Crystal & Symmetry & Theory & Result \\
\hline
CaCr$_2$Al$_{20}$ & Fd$\bar{3}$m, no. 227 & DFT-r2SCAN & Cr magnetic moment 1.71 μB \\
Cd2ZnAsI3 & Pm & r2SCAN+rVV10 & electron DOS effective mass 0.17 mₑ; N$_c$ at 300 K 1.8e+18 cm^-3; energy difference between the first and second conduction bands 0.77 eV; effective mass of a hole (m*$_h$) 0.41 mₑ; m$_h$* (DOS) 0.85 mₑ; 300 K effective density of valence-band states N$_V$ 2e+19 cm^-3 \\